Crystal & Space group & Case & Method & Remark & Top optical phonon [cm-1] \\
\hline
intermetallic MgZr2Rh & P4mm & uniaxially strained by +1.5% along [110], zero transverse strain & DFT (PBEsol) & without LO-TO splitting & 278 \\
intermetallic LaAuGa2 & R-3m & - & PET-MAD-S 1.6 (machine-learned potential) & without LO-TO splitting & 174 \\
ScGaN2 (scandium gallium nitride) & P2/m & +1.2% isotropic strain within the (100) plane & r2SCAN meta-GGA & without LO-TO splitting & 708 \\
TiMo2B4 (titanium molybdenum boride) & Immm & - & DFT (PBEsol) & without LO-TO splitting & 840 \\
Ti2MoRu9 & P-3m1 & - & HSE06 hybrid DFT & without LO-TO splitting & 229 \\
RbCdClBr2 & P21/m & - & DFT (PBEsol) & without LO-TO splitting & 252 \\
NaBO2 & C2/c & fixed AgBO2 cell & rVV10 & without LO-TO splitting & 1185 \\
Rh3Ag2Sb & P-3m1 & +2.4% biaxial strain in the (0001) plane, other dimensions held & r2SCAN meta-GGA & without LO-TO splitting & 201 \\